First-principles data

Compound	Space group	Case	Theory	Remark	Result
rhombohedral FeV3Ta2	#166	-	DFT-LDA	-	DOS within ~0.2 eV of E_F 0.896 states/eV per atom
orthorhombic ordered Mg0.2Cd0.2Zn0.6Se	#44	-	HSE	-	computed lowest direct bandgap 2.334 eV
SrPt2Al	R-3m	-	r²SCAN	-	phonon-limited in-plane resistivity ρ_ab at 300 K 9.409 μΩ cm; 300 K lattice-scattering resistivity along c 42.87 μΩ cm; electron-phonon interaction constant lambda 0.298; 300 K electron mean free path 12.47 nm
Hf2PtSe3Te3	Cm	-3% uniaxial strain along [010], other dimensions held	r2SCAN+D3(BJ)-ATM+SOC	doubtful: the gap is so narrow that the bands may be crossed or inverted	computed lowest direct bandgap 0.229 eV
triclinic BiSbNb2O8	#2	-	GGA-PBEsol	doubtful	directionally averaged hole effective mass (harmonic mean) 1.860 m_e
rhombohedral Zn3Pb2S2Se3	#160	-	SOGGA	-	formation energy per atom -0.44 eV/atom
tetragonal Rh2MoTi3	#123	-	GGA-PBEsol	-	bulk modulus 201 GPa
orthorhombic ordered La2Se1.5S1.5	#26	-	N12	-	V/N 25.8 Å³ per atom